gaseous TiHCl2⁻, triplet, anion of: dichlorohydridotitanium by B2GP-PLYP-D3(BJ)//ωB97X-D3(BJ) (remark: the singlet is spin-contaminated, so the true gap is probably about twice this) -> Eel(S = 0) − Eel(S = 1) 0.31 eV
zinc-blende SiGe, phosphorus-vacancy pair (P_Ge–V_Si), an ordered alloy, charge -2, spin 1/2, about Cs symmetry, nucleus: Si with 4 Ge at 2.40 to 2.42 Å, 6.32 Å from the atom with the most spin, mean of 2 alike by DD-PBE0 on HSE06 geometries (remark: the isotropic part lacks core polarization) -> isotropic hyperfine interaction with the ²⁹Si nucleus -11.4 MHz, axial component b of the ²⁹Si hyperfine tensor (A∥ = a + 2b) -2.34 MHz
a-Al2O3/a-InGaZnO4 stack, O atom (bonded to 3 Al at 1.79 to 1.81 Å; 2.8 Å from the defect's centre; 1.5 Å into the amorphous Al2O3 from the interface) at an O vacancy with added N (charge -1; 0.1 Å into the amorphous InGaZnO4 from the interface) in a stack by PBEsol ΔSCF on HSE06 geometries (remark: atoms' shifts narrowly missed their lab check; one small model of the interface; includes a wider rearrangement of the stack) -> defect-induced shift in the O 1s binding energy of the same atom -0.40 eV, initial-state component of the O 1s CLS vs. the same atom in the defect-free cell -0.31 eV, final-state contribution to the O 1s core-level shift relative to the same atom without the defect -0.09 eV
Ru(10-15) with adsorbed CCCO by rev-vdW-DF2 (remark: this method missed its lab check) -> formation energy relative to CH4(g), H2O(g) and H2(g) 3.52 eV
gas-phase dissociative ionization e⁻ + TiCl3(NEt2) → TiCl3⁺ + NEt2 + 2 e⁻ by ωB97M-V//ωB97X-D3(BJ) (remark: not checked against measurements) -> thermochemical threshold at 0 K 12.08 eV
vacancy-compensated Al-doped Pca2₁ Hf0.5Zr0.5O2, Al on 6.25% of cation sites and vacancies on 1.56% of O sites, Hf15Zr15Al2O63 SQS (one configuration), (001) film strained biaxially by 0%, collective polarization reversal with role reversal of polar and spacer layers by LDA (remark: not checked against measurements) -> E_reversed − E_initial (dopants fixed in place) 24.9 meV per formula unit, spontaneous polarisation along c, taken as half the switched charge 45.6 μC/cm²
ZnO (bulk) in P63mc, etch reaction ZnO(s) + 2 Hacac(g) → Zn(acac)2(g) + H2O(g) by HSE06-D3(BJ)//r2SCAN+rVV10 (remark: only r2SCAN+rVV10 has a lab check's verdict) -> overall reaction energy, normalised to the number of atoms removed 0.34 eV
amorphous SiO2 surface with a coverage of 4.1 OH/nm², etch step (*O)SiF3 + COF2(g) → *OCOF + SiF4(g) (COF2 breaking the last Si-O back bond; once the site has reacted with 2 HF), Si center with bond distances of 1.56, 1.57 and 1.57 Å to F and 1.60 Å to O before reaction, 1.60 Å bond cleaved, 1.45 nm² simulation cell by HSE06-D3(BJ)//r2SCAN+rVV10 (remark: not checked against measurements; one patch of a glass that a learned potential made; one site of one small amorphous model; the surface is metastable, as it has a lower form) -> adsorption energy E_ads before reaction (negative = exothermic) -0.40 eV, reaction energy from separated reactants to separated products -0.14 eV, net energy change from separated reactants to separated products at the best site located -0.43 eV, relative energy of the adsorbed product state (separated reactants = 0) -0.42 eV
monoclinic zirconium(IV) oxide, chlorine-germanium pair (Cl_O–Ge_Zr), net charge +1, at the O lattice position having 3 Zr atoms 2.05 to 2.16 Å away by r2SCAN -> average Bader charge of 2 O atoms 2.1 Å from the defect center -1.30 e, Bader charge on a single O atom at 2.2 Å from the defect centre -1.34 e, Bader charge on a single O atom at 2.4 Å from the defect centre -1.33 e, Bader charge on a single O atom at 2.7 Å from the defect centre -1.29 e, Bader charge on a single O atom at 3.0 Å from the defect centre -1.35 e, Bader charge on a single Zr atom at 3.2 Å from the defect centre 2.67 e
gas-phase reaction BMe2(OMe) → BMe(OMe) + Me by PBE0-D3(BJ) (remark: not checked against measurements) -> bond dissociation enthalpy, ΔH_298 417.2 kJ mol⁻¹, reaction entropy ΔSr (298 K, 1 bar) 163 J/(mol K)
Y-doped layered hexagonal Al0.67Sc0.33N (4.17% of cation sites, layers held flat), σ = 0, single SQS configuration, Al30Sc16Y2N48 by r2SCAN+rVV10 -> volume per cation site 22.41 Å³, axial ratio 1.255
otherwise H-covered Si(110), reaction CH3* + H* → CH4(g) (recombinative desorption) at two bonded surface atoms (Si-CH3 and Si-H), 1.25 nm² cell by r2SCAN+rVV10 (remark: not checked against measurements) -> reaction energy ΔEr to the isolated products 1.96 eV, reaction energy to the adsorbed products, before desorption 1.80 eV, desorption energy of the gas-phase product 0.16 eV
dissociation of CH3CHFCH3 into CH3CFCH3 and H in the gas phase, parent molecule: 2-fluoropropane by PBE0-D3(BJ)//ωB97X-D3(BJ) (remark: not checked against measurements) -> ΔE_diss(0 K) 3.92 eV
F⁻ attack on a Ge(OH)2F-OGe(OH)3 cluster representing GeO2 with Ge–O bond rupture in aqueous medium, microsolvated by 3 extra waters, 1 mol/L etchant, associative route by r2SCAN-D4/SMD//B3LYP-D4 (remark: this method missed its lab check; the change with temperature is unreliable) -> log₁₀(k_TST/s⁻¹) per bond (80 °C, [etchant] = 1 M) 6.7
amorphous InGaZnO4 with a low mass density of 4.75 g cm⁻³, In atom (bonded to 5 O; 3.01 Å from the defect) at interstitial H (charge -1; as a hydroxyl; nearest metals Ga at 2.4 Å, In at 2.5 Å, Zn at 2.7 Å, In at 2.9 Å and In at 3.0 Å) by r2SCAN (remark: not checked against measurements; a learned potential made the glass; metals trap two of the electrons, and in HSE06 such forms are almost never as stable as charge +1; without the cell's charged background, about 0.2 eV higher per unit of positive charge; with the core hole its sign may differ) -> initial-state chemical shift of the In 1s binding energy from its mean in the defect-free film -0.21 eV, initial-state contribution to the In 1s binding energy shift, referenced to the same atom with no defect present 0.20 eV
wurtzite GaN with Gd on 50% of the cation sites, stress-free, one quasi-random Ga24Gd24N48 cell, uniform polarization reversal through the layered hexagonal structure by PBEsol (remark: the same calculation in r2SCAN+rVV10 missed its lab check; real films switch at far lower fields) -> homogeneous-switching coercive field from the path's steepest slope, forward 13.9 MV/cm, intrinsic coercive field from the maximum slope of the switching path, backward 16.6 MV/cm
aqueous species Ru(C4H13N3)(H2O)3³⁺, octahedral, doublet, ligand bound by 3 amine N; ligand, in any protonation state: diethylenetriamine by ωB97M-V/SMD//B3LYP-D4 with no outer waters -> IAO-derived charge on the ruthenium atom 1.28 e, intrinsic atomic orbital charge on the diethylenetriamine ligand 1.10 e, average IAO charge per water ligand 0.21 e, net atomic charge of the most positive H from IAO population analysis 0.450 e, unpaired spin population on the Ru atom 0.99
amorphous Si3N4 with 4.3 NH2 and 4.3 NH per 100 Å² of surface, (cyclopentadienyl)tris(dimethylamido)hafnium adsorbed on a full inhibitor layer of hexafluoroacetylacetone (enol) (bound by Hhfac + NH2* → C5HO2F6* + NH3; 1.7 per nm²), simulation cell cross-section 1.16 nm² by rev-vdW-DF2//r2SCAN+rVV10 (remark: not checked against measurements; one patch of a glass that a learned potential made; the slab has a lower form) -> adsorption energy for molecular (undissociated) adsorption, negative if favourable -0.58 eV
pristine Mo(110), C atom (bonded to 3 H and C; one of 4 alike) of intact adsorbed SiH3(NiPr2), adsorbed at an areal density of 0.89/nm² by RPBE ΔSCF on r2SCAN+rVV10 geometries (remark: not checked against measurements; at best metastable, as a reacted form is lower) -> C 1s core-level shift (CLS) referenced to C with 3 H and one C as neighbors in the free SiH3(NiPr2) molecule, with the surface's pre-adsorption work function added -0.84 eV
molybdenite (moly disulfide) in P63/mmc, chlorine-hydrogen pair (Cl_S–H_i), 2H polytype, at the measured lattice, charge 0, Cs symmetry, local vibrational mode: the 3rd highest of 5, a bend or wag of H across its bonds to Mo and Cl by PBEsol -> mode frequency (harmonic) 595 cm-1
tetragonal (P42/nmc) ZrO2 co-doped with La on 6.25% and Ge on 3.12% of the cation sites, with compensating vacancies on 1.56% of the O sites, σ = 0, single SQS configuration, Zr29La2GeO63 by LDA (remark: the same calculation in r2SCAN+rVV10 missed its lab check) -> relative energy (polar Pca2_1 phase = 0) -48.5 meV per formula unit
lone copper adatom at a B step on Cu(111) whose edge has tantalum in every second site by transition-state theory on RPBE with r2SCAN+rVV10's prefactor (remark: the same calculation in r2SCAN+rVV10 missed its lab check on barriers; the adatom is metastable, as it's lower once it enters or rearranges the surface; the added element's arrangement is assumed; only a scale, as the barrier is under 3 kT) -> terrace hopping rate per path at 25 °C 5.1e+11 s⁻¹, terrace hopping rate per path at 100 °C 6.8e+11 s⁻¹, terrace hopping rate per path at 250 °C 9.3e+11 s⁻¹, terrace hopping rate per path at 400 °C 1.1e+12 s⁻¹
theta-aluminum(III) oxide, nitrogen at the oxygen position (N_O), charge 0, spin 1/2, on the O site with 3 Al at a mean 1.79 Å, about Cs symmetry, nucleus: O with 3 Al at 1.76 to 1.88 Å, 2.9 Å from the atom with the most spin by r2SCAN on HSE06 geometries -> eQV_zz/h at the ¹⁷O nucleus 3.53 MHz, spin density integrated over the atom's Voronoi cell 0.023 electrons
amorphous In-Zn oxide (In:Zn = 1:1), O atom (bonded to 2 In and 1 Zn; to 2 In and 2 Zn without the defect; 3.95 Å from the defect) at interstitial H (charge -1; as a hydroxyl; nearest metals In at 2.6 Å, In at 2.7 Å, In at 2.7 Å, Zn at 2.9 Å and Zn at 3.1 Å) by LAK on r2SCAN geometries (remark: such values missed their lab check; a learned potential made the glass; metals trap two of the electrons, and in HSE06 such forms are almost never as stable as charge +1; includes a lasting rearrangement of the glass) -> ¹⁷O quadrupole coupling constant (C_Q) 2.24 MHz